With r2SCAN with HSE06's shift, we obtain for amorphous Ge$_{12}$Se$_{38}$Sn$_{11}$Te$_{39}$ (remark: a learned potential made the glass; this method failed a lab check: Tauc gap, between like materials) a computed optical band gap E$_g$ from the Tauc plot of 0.773 eV.
Calculations on amorphous Si$_{0.54}$P$_{0.28}$Ti$_{0.11}$B$_{0.07}$O$_{2.105}$ with r2SCAN with HSE06's shift (remark: a learned potential made the glass) yield a computed optical band gap E$_g$ from the Tauc plot of 4.61 eV and a refractive index n at λ = 633 nm of 1.532.
Calculations on amorphous Si$_{0.5}$Y$_{0.23}$P$_{0.21}$Ba$_{0.06}$O$_{1.93}$ with r2SCAN with HSE06's shift (remark: a learned potential made the glass) yield a computed optical band gap E$_g$ from the Tauc plot of 6.82 eV and a refractive index n at λ = 633 nm of 1.618.
Calculations on amorphous Ge$_{10}$Se$_{66}$Te$_{24}$ with r2SCAN with HSE06's shift (remark: a learned potential made the glass; this method failed a lab check: Tauc gap, between like materials) yield a computed optical band gap E$_g$ from the Tauc plot of 1.18 eV.